Computed values

Q: What does PBEsol give for Se-site As (site 1 of 3) in Pb4S4Se3Sn3 (Cm) (1 in every 9 substituted)?
A: The calculated HOMO-LUMO gap is 0.000 eV.

Task: estimate the vdW-DF3-opt2 result for ordered Ga0.25Al0.75As0.75Sb0.25 (Amm2).
Answer: calculated HOMO-LUMO gap 0.052 eV

Q: What does PBEsol give for ordered Sn0.4375Ge0.5625 (P3m1)?
A: The calculated HOMO-LUMO gap is 0.000 eV.

Q: What does r2SCANh give for Al2In2NP3 (P3m1)?
A: The calculated HOMO-LUMO gap is 0.058 eV.

Task: estimate the LDA result for Br substituting for Se in a sheet of NiSe2 (5.56% Br).
Answer: calculated HOMO-LUMO gap 0.068 eV

Q: What does HSE06 give for In7P2Sb5 (Cm)?
A: The calculated HOMO-LUMO gap is 0.037 eV.

Q: What does HSE06 give for Zr-site vanadium in cubic magnesium fluorozirconate (1 in every 4 substituted)?
A: The calculated HOMO-LUMO gap is 3.478 eV, the M_tot per cell is 1 μ_B and the maximum spin magnetic moment on a single atom is 0.963 μ_B.

Q: What does TPSSh give for O-site Si (6-fold site) in potassium metaniobate (Amm2) (1 in every 18 substituted)?
A: The calculated HOMO-LUMO gap is 1.135 eV and the M_tot per cell is 2 μ_B.

Task: estimate the optB88-vdW result for neutral H in an interstitial position in Bi2CaO6 (P4_2/mnm) (cell size N_atoms = 36).
Answer: calculated HOMO-LUMO gap 0.000 eV

Task: estimate the HSE06 result for Sb-site Sn in ordered AlAs0.6Sb0.4 (Cm) (1 in every 6 substituted).
Answer: calculated HOMO-LUMO gap 0.000 eV

Q: What does LDA give for I substituting for S in TiS2 (I41/amd) (1 in 16)?
A: The calculated HOMO-LUMO gap is 0.000 eV.

Q: What does HISS give for a neutral K vacancy (6-fold site) in Cu2K3O4 (Cmcm) (cell size N_atoms = 36)?
A: The calculated HOMO-LUMO gap is 2.404 eV, the M_tot per cell is 3 μ_B and the maximum spin magnetic moment on a single atom is 0.714 μ_B.

Q: What does HSE06 give for Sn-site Co in rocksalt stannous selenide (Fm-3m) (1 in every 16 substituted) (remark: doubtful: the moment doesn't fit the electron count, so bands are partly filled on this k-mesh)?
A: The calculated HOMO-LUMO gap is 0.000 eV, the M_tot per cell is 2.75 μ_B and the maximum spin magnetic moment on a single atom is 2.563 μ_B.

Q: What does r2SCAN+rVV10 give for ordered In0.2Al0.8As0.4Sb0.6 (R3m)?
A: The calculated HOMO-LUMO gap is 0.122 eV.

Q: What does rVV10 give for Al substituting for Pd in PdSnSe3 (C2/m) (1 in 6)?
A: The calculated HOMO-LUMO gap is 0.000 eV.

Task: estimate the HISS result for C-site B (2-fold site) in C2CsN5 (C2/c) (1 in every 8 substituted).
Answer: calculated HOMO-LUMO gap 3.263 eV, M_tot per cell 1 μ_B and maximum spin magnetic moment on a single atom 0.386 μ_B